DFT results

compound & symmetry & case & method & surface energy per unit area [J m⁻²] \\
\hline
Cu2BeSiTe4 & I-42m & (103) slab & r2SCAN+rVV10 & 0.61 \\